Calculated properties

r2SCAN meta-GGA run on Ti5Ga2N3 (R-3m), Sn-on-Ti substitution (site 3 of 3), doped with 5% tin finished: density of states N(E) averaged over approximately EF ± 0.4 eV = 0.434 states/eV per atom
HSE06 hybrid DFT run on CaIn2Ge2 (P-3m1), La-on-Ca substitution, substituted fraction x = 1/6 finished: density of states N(E) averaged over approximately EF ± 0.4 eV = 0.170 states/eV per atom
HSE06 hybrid DFT run on Mn2Al (I4/mmm) (remark: doubtful: the k-mesh, or the interpolation on it, may be too coarse) finished: density of states N(E) averaged over approximately EF ± 0.4 eV = 0.666 states/eV per atom
r2SCAN meta-GGA run on A15 V3Pd (Pm-3n), Hf substituting for Pd, 1 in 8 finished: density of states N(E) averaged over approximately EF ± 0.4 eV = 1.173 states/eV per atom
GGA-PBEsol run on Ti6PdBi (Pm-3), Pb substituting for Bi, 1 in 4 finished: density of states N(E) averaged over approximately EF ± 0.4 eV = 1.119 states/eV per atom
HSE06 hybrid DFT run on Zr2O (P-31m), neutral O monovacancy (site 2 of 2), supercell size: 27 atoms (remark: doubtful: the average over energy may be far from the value at the Fermi level itself, and can even change the other way) finished: density of states N(E) averaged over approximately EF ± 0.4 eV = 0.324 states/eV per atom
BEEF-vdW run on CaNi2RuO6 (R3), Al-on-Ru substitution, substituted fraction x = 1/4 finished: density of states N(E) averaged over approximately EF ± 0.4 eV = 0.571 states/eV per atom, spin polarization around the Fermi energy = -5.28 %, M_tot per cell = 9.255 Bohr magnetons, highest spin magnetic moment among all atomic sites = 1.130 Bohr magnetons
HSE06 hybrid DFT run on SrAl12 (C2/m), Ga substituting for Al (site 3 of 3), 1 in 24 finished: density of states N(E) averaged over approximately EF ± 0.4 eV = 0.362 states/eV per atom
GGA-PBEsol run on Sr5Ge3 (I4/mcm), Si-on-Ge substitution (8-fold site), substituted fraction x = 1/12 (remark: doubtful: it relaxed to a cell whose proportions differ from the given one's by over 8%) finished: density of states N(E) averaged over approximately EF ± 0.4 eV = 0.508 states/eV per atom
GGA-PBEsol run on Mg2PdNi (P4/mmm) finished: density of states N(E) averaged over approximately EF ± 0.4 eV = 0.364 states/eV per atom
GGA-PBEsol run on TiCo5Al4 (P4/mmm) finished: density of states N(E) averaged over approximately EF ± 0.4 eV = 0.599 states/eV per atom, spin polarization around the Fermi energy = 3.15 %, highest spin magnetic moment among all atomic sites = 0.198 Bohr magnetons
r2SCAN meta-GGA run on Ba2Pd3AgSb4 (P-4m2), neutral Ba self-interstitial, supercell size: 30 atoms finished: density of states N(E) averaged over approximately EF ± 0.4 eV = 0.420 states/eV per atom